Computed values

Task: estimate the r2SCAN result for CoAl5 (I4/mcm).
Answer: Co 3d orbital occupancy per atom 8.1, DOS-weighted average of E − E_F over occupied Co 3d states -2.00 eV, Al 3p orbital occupancy per atom 2.2 and DOS-weighted average of E − E_F over occupied Al 3p states -3.92 eV

Task: estimate the r2SCAN result for Gd9Bi5O5 (P4/n).
Answer: Bi 6p orbital occupancy per atom 3.8, DOS-weighted average of E − E_F over occupied Bi 6p states -2.77 eV, O 2p orbital occupancy per atom 4.8 and DOS-weighted average of E − E_F over occupied O 2p states -5.88 eV

Q: What does r2SCAN give for CaCo2CP (Cmcm)?
A: The ⟨q_Bader⟩(Ca) is 1.38 e, the ⟨q_Bader⟩(Co) is 0.20 e, the ⟨q_Bader⟩(C) is -1.03 e and the ⟨q_Bader⟩(P) is -0.76 e.

Task: estimate the r2SCAN+U result for Ba3Co2O8 (R-3m).
Answer: G 34.1 GPa, modulus of elasticity in tension 89.4 GPa, Poisson's ratio ν 0.31, crystallographic density D_x 5.47 g/cm^3, inverse volume compressibility 77.7 GPa and universal anisotropy index A^U 0.33

Q: What does r2SCAN give for CrV2Te4 (C2/m)?
A: The Te 5p orbital occupancy per atom is 4.5 and the DOS-weighted average of E − E_F over occupied Te 5p states is -3.18 eV.

Q: What does r2SCAN give for YZrFe4Si4 (P4/mmm)?
A: The mean atomic volume is 14.9 Å³ per atom.

Task: estimate the r2SCAN+rVV10 result for C26H24Cl2CoN4O8 (P-1).
Answer: E above hull 211 meV/atom, atomisation energy per atom 5.04 eV/atom and crystallographic density D_x 1.63 g/cm^3

Q: What does r2SCAN+U+rVV10 give for Rb2VI4Cl2 (C2/m)?
A: The magnetization M is 0.00 Bohr magnetons per atom.